Calculated properties

Within evGW@r²SCAN, ordered In0.4Ga0.2Al0.4As [Imm2] is found to have a theoretical smallest direct gap of 1.588 eV.